{"formula": "amorphous InGaZnO4", "case": "Ga atom (with a share of the trapped electrons; neighbours O at 1.90, 1.91 and 1.95 Å; nearest metal In at 2.95 Å; 1.38 Å from the defect) at an O vacancy (charge 0; the missing O was bonded to 3 In and 1 Ga; nearest metals Ga at 1.4 Å, In at 1.9 Å, In at 2.2 Å, In at 2.6 Å and Ga at 3.4 Å)", "xc": "LAK on r²SCAN geometries", "remark": "such values missed their lab check; a learned potential made the glass", "quadrupole coupling C_Q of ⁷¹Ga [MHz]": 15.1, "field-gradient asymmetry η": 0.25}
{"formula": "a-In-Ga-O (cation ratio In:Ga = 1:2)", "case": "Ga atom (bonded to 4 O; 2.93 Å from the defect) at interstitial H (charge -1; as a hydroxyl; nearest metals In at 2.6 Å, In at 2.8 Å, Ga at 2.9 Å, Ga at 3.0 Å and Ga at 3.4 Å)", "xc": "LAK on r²SCAN geometries", "remark": "such values missed their lab check; a learned potential made the glass; metals trap two of the electrons, and in HSE06 such forms are almost never as stable as charge +1", "quadrupole coupling C_Q of ⁷¹Ga [MHz]": 15.3}
{"formula": "amorphous In-Ga-Zn oxide (In:Ga:Zn = 1:3:2)", "case": "Ga atom (bonded to 4 O at 1.81 to 1.91 Å), defect-free, quenched sample 4", "xc": "r²SCAN with semicore states", "remark": "such values missed their lab check; a learned potential made the glass; the sign means little, as η is near 1", "quadrupole coupling C_Q of ⁷¹Ga [MHz]": -16.4}
{"formula": "amorphous Ga2O3", "case": "Ga atom (bonded to 5 O at 1.86 to 2.08 Å), defect-free, quenched sample 4", "xc": "r²SCAN with semicore states", "remark": "such values missed their lab check; a learned potential made the glass", "quadrupole coupling C_Q of ⁷¹Ga [MHz]": 7.5}
{"formula": "a-In-Ga-O (cation ratio In:Ga = 1:1)", "case": "Ga atom (bonded to 4 O; 3.67 Å from the defect) at an O vacancy (charge +2; the missing O was bonded to 2 In and 1 Ga; nearest metals In at 2.1 Å, Ga at 2.5 Å, In at 2.6 Å, In at 3.2 Å and In at 3.3 Å)", "xc": "HSE06 on r²SCAN geometries", "remark": "such values missed their lab check; a learned potential made the glass; includes a lasting rearrangement of the glass", "quadrupole coupling C_Q of ⁷¹Ga [MHz]": 8.2}